DFT results

Formula & Case & Theory & Remark & Al 2p3/2 XPS peak position on a binding-energy scale zeroed at the adsorbate-free surface's vacuum level and calibrated with one measured line [eV] \\
\hline
non-crystalline Al2O3 carrying 7.2 fluorine atoms per nm² of surface & surface Al atom (bonded to F and 4 O, and to F of the adsorbate; 1.8 Å below the adsorbate-free surface's top heavy atom) beside intact adsorbed MoF6, at a coverage of 0.90/nm² & PBEsol ΔSCF on r2SCAN+rVV10 geometries & its lab check passed, but had no case like this; one small patch, and a learned potential made the glass; the surface is metastable, as it has a lower form; its calibration, in a metal, may not carry over; at best metastable, as a reacted form is lower & 81.68 \\